Calculated properties

zinc-blende SiGe (F-43m), vanadium (V, which isn't a vacancy) on Si's site, an ordered alloy, charge -1, spin 1, about Td symmetry, nucleus: V with 4 Ge at 2.47 Å, part of the defect and with the most spin by hybrid DFT (HSE06) (remark: transition-metal guests' couplings missed their lab check; the orbital term is left out, and may be large) -> weakest principal component of the vanadium-51 hyperfine coupling -40.3 MHz, principal ⁵¹V hyperfine coupling constant of intermediate magnitude -40.3 MHz, ⁵¹V principal hyperfine parameter Aii of greatest magnitude -40.3 MHz, core spin-polarization contribution to A_iso(⁵¹V) -279 MHz